crystal & case & method & remark & binding-energy shift of the Ge 2p photoemission peak from its position in the defect-free material [eV] \\
\hline
Ge & substitutional O atom (O_Ge), at the measured lattice, charge -2, atom: Ge with 1 O at 1.83 Å and 3 Ge at 2.44 to 2.56 Å, 1.8 Å from the defect & HSE06 ΔSCF on r2SCAN geometries & such values missed their lab check; one k-point can split like atoms by about 0.3 eV; it made Ge-O's shifts about four times too small & 0.19 \\